Computed values

ωB97M-V//ωB97X-D3(BJ) gives the gas-phase dissociation CNMe⁺ → CH2NC⁺ + H (parent molecule: methyl isocyanide) (remark: not checked against measurements) a dissociation energy at 0 K of 1.89 eV. transition-state theory on HSE06-D3(BJ)//r2SCAN+rVV10 predicts that the reaction Si-H* + HfCpCl3 → Si-HfCl3* + CpH (HfCpCl3 = trichloro(cyclopentadienyl)hafnium) on Si(100)-(2×1), with one H on each dimer atom (1.18 nm² cell, gas at 10 Pa) (remark: r2SCAN+rVV10 missed its lab check on sticking probabilities; the saddle may be that of another motion; with estimated vibrations) has a log10 of the rate constant of the reaction from the adsorbed state in s⁻¹ (250 °C) of -7.3. transition-state theory on optB88-vdW//r2SCAN+rVV10 gives the reaction [C4H9S]* + Ru(dmbd)(CO)3 → [C4H9S]Ru(dmbd)(CO)2* + CO (Ru(dmbd)(CO)3 = tricarbonyl(2,3-dimethylbutadiene)ruthenium) at a full inhibitor layer of butanethiol (bound by BuSH → C4H9S* + ½ H2; 6.1 per nm²) on clean Cu(111) surface (1.48 nm² cell, gas at 10 Pa) (remark: not checked against measurements; from a constrained structure, not a true saddle; with estimated vibrations) a log10 of the rate constant of the reaction from the adsorbed state in s⁻¹ (250 °C) of -61.2. harmonic transition-state theory on rev-vdW-DF2 predicts that the surface reaction CpAl(CH3CH(CH2)CH3)2(ads) → CpAl(CH3CH(CH2)CH3)(ads) + CH3CH(CH2)CH3(ads) on Al/Ni-terminated NiAl(110) (remark: this method missed its lab check on barriers; the saddle has no imaginary mode on a rigid slab) has a log10 of the forward rate constant in s⁻¹ (200 °C) of 11.1, a log10 of the forward rate constant in s⁻¹ (300 °C) of 11.3, a log10 of the forward rate constant in s⁻¹ (400 °C) of 11.4, a log10 of the backward rate constant in s⁻¹ (300 °C, per site at unit coverages) of 8.8 and a log10 of the reaction probability per collision from the gas (300 °C) of 0.0.